| crystal | case | theory | remark | position of the vertical +1 → 0 level above the top of the valence band of GaN [eV] | structural relaxation energy after vertical charging, q = +1 to q = 0 [eV] | mass-weighted displacement ΔQ between charge states +1 and 0 [amu^½ Å] |
|---|---|---|---|---|---|---|
| O_i at the SiO2/GaN interface for both polarities of GaN | 6.2 Å into the amorphous SiO2 from interface 1, the Ga face, (0001), of GaN against SiO2, bonded to 1 O + 1 Si at charge +1, bonded to 1 Ga + 1 Si at charge -2 | HSE | one site in one model; its depth differs with its charge; this method missed its lab check; includes rebonding | 2.15 | 2.14 | 22.5 |